Simulation summary

At the DFT (PBEsol) level, CuSeO₄ (space group Cmcm) (+1.5% [100] uniaxial strain) shows a maximum distance from O to its first-shell neighbors of 1.703 angstrom and an average Poisson strain of -0.584 %.